{"compound": "BeHgPbSe4", "space_group": "I-4", "method": "r²SCAN", "density [g cm⁻³]": 6.413, "avg. NN distance r_NN [Å]": 2.369, "unit-cell edge length a [Å]": 5.945, "lattice constant c [Å]": 10.73, "average of the 4 shortest interatomic distances from the Pb site [Å]": 2.665}